{"formula": "amorphous InGaZnO4 of low density (4.75 g/cm³)", "case": "nearest metal to an H on metal at an O vacancy holding two H (charge +2)", "xc": "HSE06 ΔSCF on r2SCAN geometries", "remark": "not checked against measurements; a learned potential made the glass", "Ga 2p ΔBE spread (1σ over the 6 selected sites that are Ga) [eV]": 0.46}
{"formula": "gas-phase dissociation InMe2(PH3) → InMe(PH3) + CH3", "xc": "CCSD(T)//ωB97X-D3(BJ)", "remark": "not checked against measurements", "bond cleavage energy at 0 K [eV]": 1.13}
{"formula": "polar orthorhombic (Pca21) Hf0.5Zr0.5O2 with Y on 6.25% of the cation sites and compensating vacancies on 1.56% of the O sites", "case": "(001) film at +3% biaxial strain, one quasi-random Hf15Zr15Y2O63 cell, single domain, axis 1 the long one and 3 along the polarization as counted from fluorite", "xc": "DFT-LDA", "remark": "not checked against measurements", "clamped-film piezoelectric coefficient d33,f along the film normal [pm/V]": -7.13}
{"formula": "Co at the Σ3 (111)[1-10] symmetric tilt grain boundary in fcc Cu", "case": "one solute atom per 0.66 nm²", "xc": "DFT (PBEsol)", "remark": "the same calculation in r2SCAN missed its lab check", "min E_seg vs. substitutional solute in bulk Cu (E_seg < 0: segregation favored) [eV]": 0.03}
{"formula": "monoclinic (P21/c) ZrO2 with Al on 6.25% of the cation sites and Ta on 6.25% of the cation sites", "case": "clamped to the polar phase's (001) plane at -2% biaxial strain, in its own lowest orientation, one quasi-random Zr28Al2Ta2O64 cell", "xc": "r2SCAN+rVV10", "effective coordination number of Al": 5.5, "average bond length of Al [Å]": 1.939, "effective coordination number of Zr": 6.6, "average bond length of Zr [Å]": 2.121, "effective coordination number of Ta": 6.6, "average bond length of Ta [Å]": 2.029}
{"formula": "capture of a free electron by vapor-phase AlH(NCO) with dissociation to AlH⁻ + NCO", "xc": "PBE0-D3(BJ)//ωB97X-D3(BJ)", "remark": "not checked against measurements", "thermochemical reaction threshold ΔE(0 K) [eV]": 3.59}
{"formula": "the aqueous cleavage of the Si-Ge bond of SiH2(GeH3)-GeH3 (a cluster model of SiGe) by water (helped by HF)", "case": "3 further explicit waters, etchant at 1 mol/L, direct path with no adduct", "xc": "r2SCAN-D4/SMD//B3LYP-D4", "remark": "this method missed its lab check", "G(reactant complex) − G(separated reactants) at 25 °C [kJ/mol]": 26.6, "free energy of activation for the first step (Si–O bond formation with Si–Ge bond scission and H transfer) measured from the separated reactants at 25 °C [kJ/mol]": 117.5, "Gibbs free energy change from the separated reactants to the bond-cleaved intermediate bearing a new group on the central atom at 25 °C [kJ/mol]": 109.7, "Gibbs energy ΔG at 25 °C of transition state 2 (4 hydrogen transfers) referenced to infinitely separated reactants [kJ/mol]": 99.3, "Gibbs free energy change from the separated reactants to the product complex at 25 °C [kJ/mol]": -17.2}
{"formula": "Ge", "sg": "#227", "case": "ordered alloy formed by replacing 1 out of every 2 Ge atoms with Sn, neutral GeSn supercell, space group F-43m, (111)[11-2] shear, all other stress components relaxed", "xc": "DFT (r2SCAN)", "shortest Ge–Sn bond length at peak stress among bonds present in the unstrained crystal [Å]": 2.64, "maximum Ge–Sn bond length at peak stress (bonds as defined in the unstrained crystal) [Å]": 2.71}
{"formula": "single gas-phase pair of neutral Br and Re atoms", "case": "lowest electronic state found, relative to the separated-atom limit", "xc": "scalar-relativistic MP2", "remark": "not checked against measurements; lacks spin-orbit coupling, which matters here", "energy relative to the separated atoms at R = 1.1 Å [eV]": 134.7, "energy relative to the separated atoms at R = 1.2 Å [eV]": 85.43, "energy relative to the separated atoms at R = 1.3 Å [eV]": 54.29, "energy relative to the separated atoms at R = 1.4 Å [eV]": 34.36, "energy relative to the separated atoms at R = 1.5 Å [eV]": 21.52, "energy relative to the separated atoms at R = 1.6 Å [eV]": 12.91}
{"formula": "sapphire (Al2O3)", "case": "Zn substituting for Al, charge +1, spin 1, about C3 symmetry, nucleus: O with 3 Al at 1.90 to 1.99 Å and 1 Zn at 2.08 Å, with the most spin, mean of 3 alike", "xc": "DD-PBE0 on HSE06 geometries", "isotropic hyperfine parameter a for ¹⁷O [MHz]": -18.6, "anisotropic ¹⁷O hyperfine coupling constant b (A∥ = a + 2b) [MHz]": -32.6, "e²qQ/h for ¹⁷O [MHz]": -7.37, "N↑ − N↓ in the atom's Voronoi cell [electrons]": 0.393}
{"formula": "AlMe2Cl adsorbed on fluorinated anatase TiO2(101), with 5.2 terminal F and 5.2 bridging F per nm²", "case": "intact molecule, surface coverage 0.86 nm^-2", "xc": "r2SCAN+rVV10", "remark": "not checked against measurements; counts from the monomer, though the vapour can be largely dimers; a bond of the surface opens", "E_ads (negative for stable adsorption) [eV]": -0.86}
{"formula": "4H-SiC", "case": "W substituting for C, substitutional site 2b, coordination number 4 with Si ligands, mean bond length at the site 1.88 Å", "xc": "r2SCAN with HSE06 band edges", "remark": "such peaks were too low in GaN", "PL peak position for radiative electron capture by the +2 charge state [eV]": 1.06}
{"formula": "the fourth transition state in the aqueous cleavage of the Si-N bond of Si(OH)3-NH2 (a cluster model of silicon nitride) by NH2O⁻", "case": "3 further explicit waters, etchant at 1 mol/L, associative path; at this point: Si-N breaks", "xc": "ωB97M-V/SMD//B3LYP-D4", "Wiberg bond index (WBI) for the Si-N bond to the departing group": 0.22, "IAO atomic charge at the Si centre [e]": 1.84, "intrinsic atomic orbital (IAO) charge of the departing nitrogen [e]": -0.80}
{"formula": "dissociation of adsorbed MoBr2 into MoBr* and Br* on Si-terminated t-MoSi2(112) (tetragonal)", "xc": "r2SCAN+rVV10//rev-vdW-DF2", "remark": "this method puts whole depositions too far uphill", "ΔE_rxn (species adsorbed separately) [eV]": 0.02}
{"formula": "*SiH4 → *SiH3 + *H on the Ni/Si-terminated NiSi(111) facet", "xc": "r2SCAN+rVV10//rev-vdW-DF2", "remark": "not checked against measurements", "ΔE_rxn (species adsorbed separately) [eV]": -1.43}
{"formula": "MoOBr4", "sg": "#2", "xc": "r2SCAN+rVV10//rev-vdW-DF2", "remark": "not checked against measurements; has imaginary modes", "formation enthalpy (from solid Mo and O₂ gas and Br₂ gas) [eV atom⁻¹]": -1.1}